DFT results

When MgVO3 (space group Cmcm) (ε_[001] = -1%, uniaxial) is calculated with GGA-PBEsol, the highest spin moment of any atom is 0.753 Bohr magnetons, the total energy per atom referenced to zero strain is 0.836 meV atom⁻¹ and the tension-positive uniaxial stress is -1.926 GPa.
We ran PBEsol+D3(BJ) on ZnAlAsS (space group R3m) (under biaxial strain of -3.6% in the (0001) plane, other dimensions fixed) and found that its total energy per atom referenced to zero strain is 34.51 meV atom⁻¹ and its average in-plane stress (σxx + σyy)/2 (tensile > 0) is -7.861 GPa.
When BaMgSe2 (space group Cmcm) is calculated with GW (G0W0@PBEsol), the computed Eg^dir is 3.297 eV.
We ran r²SCAN on Ba2TiNbO6 (space group Fm-3m) and found that its electron-phonon resistivity at 300 K is 19.6 μΩ·cm.
We ran GGA-PBEsol on CaZnO2 (space group P3121) and found that its Voigt–Reuss–Hill shear modulus is 17.12 GPa, its E_Hill is 48.84 GPa, its elastic modulus C11 is 147.8 GPa, its elastic modulus C12 is 129.0 GPa and its elastic modulus C13 is 76.61 GPa.
We ran r²SCAN on CdAl4As4S (space group R3m) (remark: without LO-TO splitting) and found that its maximum zone-center phonon frequency (no LO-TO splitting) is 457 cm-1.
When RbNaO (space group R-3m) is calculated with TPSS (remark: doubtful: it relaxed to a cell whose proportions differ from the given one's by over 8%), the computed Eg^dir is 0.617 eV.
We ran GGA-PBEsol on Zr2TaNbGe2 (space group Immm) and found that its volume per atom is 18.2 Å3/atom.
We ran HSE12 on MgIn2GeN4 (space group I-42m) (same cell size and shape as MgIn2SnN4) and found that its computed Eg^dir is 1.916 eV.
When Sr3InO (space group Pm-3m) (under biaxial strain of +2% in the (001) plane, other dimensions fixed) is calculated with HSE, the near-Fermi-level density of states (DOS, window half-width ≈ 0.2 eV) is 0.672 states/eV per atom, the total energy per atom referenced to zero strain is 5.581 meV atom⁻¹ and the average in-plane stress (σxx + σyy)/2 (tensile > 0) is 1.526 GPa.
When InN (space group F-43m) is calculated with r²SCAN, the crystallographic density Dx is 6.849 g/cm3, the mean nearest-neighbour (NN) spacing is 2.165 angstrom, the unit-cell edge length a is 4.999 angstrom and the avg. NN distance at the In site (4 neighbors) is 2.165 angstrom. Experiment gives InN (F-43m) a density of 6.97 g/cm³ (cubic, X-ray) and a = 4.98 Å (cubic, 300 K).
We ran mBEEF on HfTiBS (space group P63mc) and found that its formation energy is -1.16 eV/atom.
When ScCuSi (space group P63/mmc) (-1.6% biaxial strain in the (0001) plane) is calculated with PET-MAD-S 1.6 (machine-learned potential), the volume per atom is 15.6 Å3/atom.
When Mg3InAlS6 (space group R3m) is calculated with AK13, the effective mass of electrons is 0.90 m₀.
We ran HSE on CuPt-ordered In2PAs and found that its computed Eg^dir is 0.763 eV.
We ran HSE on MgCuPdZn (space group F-43m) and found that its computed band gap Eg is 0.00 eV.